Simulation summary

Task: estimate the DFT (r2SCAN) result for an O atom (bonded to 2 Ga and 1 Zn; 2.60 Å from the defect) at interstitial H (charge -1; as H on metal; nearest metals Ga at 1.6 Å, Zn at 1.8 Å, Ga at 3.0 Å, Zn at 3.2 Å and Ga at 3.3 Å) in low-density amorphous structure of InGaZnO4 at 5.24 grams per cubic centimetre (remark: not checked against measurements; a learned potential made the glass; usually not the lowest form at this charge; without the cell's charged background, about 0.2 eV higher per unit of positive charge; with the core hole its sign may differ).
Answer: O 1s binding energy shift without final-state effects, relative to the O average in the defect-free film -0.57 eV and initial-state ΔBE(O 1s) vs. the same atom without the defect 0.04 eV